{"compound": "Rh2Se3", "space_group": "Pbcn, no. 60", "method": "r2SCAN+rVV10", "calculated band gap [eV]": 0.0}
{"compound": "Th7Na6GeF30", "space_group": "R-3, no. 148", "method": "r2SCAN", "magnetic moment [μB per atom]": 0.0}
{"compound": "TiScCs2O3N", "space_group": "P21/m, no. 11", "method": "r2SCAN+rVV10", "density [g/cm³]": 4.81, "energy above competing phases [meV/atom]": 49, "cohesive energy [eV/atom]": 5.53}
{"compound": "AgTa2(001)", "space_group": "C2/m, no. 12", "method": "r2SCAN", "surface energy [J/m²]": 0.9}